According to LDA, NiVRbO6 (space group Imma) has a cell volume per atom of 12.1 Å3/atom.